Simulation summary

r2SCAN meta-GGA gives orthorhombic Pb2MgF6 (space group Aea2, #41) a crystal density of 7.41 g/cm³, a ΔE vs. competing phases of -4 meV atom⁻¹ and a cohesive energy of the solid of 4.39 eV atom⁻¹.
GGA-PBEsol gives cubic Lu2NiIr (space group Fm-3m, #225) a crystal density of 14.05 g/cm³ and a DOS at E_F of 0.50 per eV per atom.
r²SCAN+rVV10 gives tetragonal Tl2MgCl2F2 (space group I4/mmm, #139) a crystal density of 6.28 g/cm³, a ΔE vs. competing phases of 147 meV atom⁻¹ and a cohesive energy of the solid of 3.77 eV atom⁻¹.
r2SCAN meta-GGA gives orthorhombic BaAsH (space group Cmcm, #63) a crystal density of 5.01 g/cm³, a ΔE vs. competing phases of 35 meV atom⁻¹, a cohesive energy of the solid of 3.25 eV atom⁻¹ and a DOS at E_F of 0.20 per eV per atom.
r2SCAN meta-GGA gives URh6Si4 (space group P-6m2) a crystal density of 10.10 g/cm³, a cohesive energy of the solid of 6.12 eV atom⁻¹ and a DOS at E_F of 0.33 per eV per atom.
r²SCAN+rVV10 predicts that orthorhombic calcium chlorite (Ca(ClO2)2) (space group Ccce, #68) has a crystal density of 2.96 g/cm³, a ΔE vs. competing phases of 232 meV atom⁻¹ and a cohesive energy of the solid of 3.33 eV atom⁻¹. Experimentally, Ca(ClO2)2 (phase not stated) has a density of 2.71 g/cm³ (298 K).
r²SCAN+rVV10 gives TlCuMgTe2 (space group I-4m2) a crystal density of 6.61 g/cm³, a ΔE vs. competing phases of 49 meV atom⁻¹ and a cohesive energy of the solid of 3.15 eV atom⁻¹.
r²SCAN+U predicts that rutile-type chromium(IV) oxide has a crystal density of 4.90 g/cm³, a ΔE vs. competing phases of -26 meV atom⁻¹ and a DOS at E_F of 0.14 per eV per atom. Experiment gives it a density of 4.89 g/cm³ (rutile, X-ray density).
r²SCAN+rVV10 gives tetragonal ReO2I2 (space group I4/mmm, #139) a crystal density of 6.69 g/cm³, a cohesive energy of the solid of 4.28 eV atom⁻¹ and a DOS at E_F of 0.61 per eV per atom.
r2SCAN meta-GGA gives tetragonal LuPt2CdSb2 (space group P-4m2, #115) a crystal density of 11.30 g/cm³, a cohesive energy of the solid of 4.48 eV atom⁻¹ and a DOS at E_F of 0.318 per eV per atom.
r2SCAN meta-GGA gives triclinic NaTCM (NaC4N3) (space group P-1, #2) a crystal density of 1.51 g/cm³, a ΔE vs. competing phases of 304 meV atom⁻¹ and a cohesive energy of the solid of 5.62 eV atom⁻¹.
r2SCAN meta-GGA predicts that KHg2In2 (space group I4/mmm) has a crystal density of 7.69 g/cm³, a ΔE vs. competing phases of 29 meV atom⁻¹, a cohesive energy of the solid of 1.52 eV atom⁻¹ and a DOS at E_F of 0.44 per eV per atom.
r2SCAN meta-GGA predicts that orthorhombic LiLuSn2 (space group Cmcm, #63) has a crystal density of 7.65 g/cm³, a ΔE vs. competing phases of 186 meV atom⁻¹, a cohesive energy of the solid of 3.45 eV atom⁻¹ and a DOS at E_F of 0.31 per eV per atom.
optB86b-vdW gives tetragonal Na4Bi2Te (space group P4/mmm, #123) a crystal density of 5.07 g/cm³ and a DOS at E_F of 0.339 per eV per atom.
optB86b-vdW predicts that PbGe3Se4 (space group Pm) has a crystal density of 6.24 g/cm³ and a ΔE vs. competing phases of 28 meV atom⁻¹.
r²SCAN+D4 predicts that Hf2Nb(SH)S5 (space group Cm) has a crystal density of 5.25 g/cm³ and a ΔE vs. competing phases of 136 meV atom⁻¹.
r2SCAN meta-GGA predicts that C15 CaNi2 (space group Fd-3m) has a crystal density of 5.80 g/cm³, a ΔE vs. competing phases of -4 meV atom⁻¹, a cohesive energy of the solid of 3.92 eV atom⁻¹ and a DOS at E_F of 0.74 per eV per atom.
r2SCAN meta-GGA predicts that monoclinic BaLaPd2P2 (space group P21, #4) has a crystal density of 6.67 g/cm³, a ΔE vs. competing phases of 87 meV atom⁻¹, a cohesive energy of the solid of 4.69 eV atom⁻¹ and a DOS at E_F of 0.53 per eV per atom.
r2SCAN meta-GGA gives rhombohedral Y6TeO12 (space group R-3, #148) a crystal density of 5.49 g/cm³, a ΔE vs. competing phases of -42 meV atom⁻¹ and a cohesive energy of the solid of 6.62 eV atom⁻¹.
r2SCAN meta-GGA gives monoclinic CoAlV2O8 (space group C2/m, #12) (non-spin-polarized) a crystal density of 4.66 g/cm³ and a cohesive energy of the solid of 5.73 eV atom⁻¹.
r2SCAN meta-GGA predicts that Rb3TaO4 (space group C2) has a crystal density of 4.40 g/cm³ and a ΔE vs. competing phases of 28 meV atom⁻¹.
r²SCAN+rVV10 predicts that orthorhombic InGaS3 (space group Ama2, #40) has a crystal density of 3.99 g/cm³, a ΔE vs. competing phases of 11 meV atom⁻¹ and a cohesive energy of the solid of 3.77 eV atom⁻¹.
r²SCAN+rVV10 predicts that trigonal Sc2PCl2 (space group P-3m1, #164) has a crystal density of 3.01 g/cm³, a ΔE vs. competing phases of -53 meV atom⁻¹, a cohesive energy of the solid of 5.08 eV atom⁻¹ and a DOS at E_F of 0.28 per eV per atom.
r2SCAN meta-GGA predicts that monoclinic VIr2B2 (space group Cc, #9) has a crystal density of 14.07 g/cm³, a ΔE vs. competing phases of 138 meV atom⁻¹, a cohesive energy of the solid of 6.66 eV atom⁻¹ and a DOS at E_F of 0.45 per eV per atom.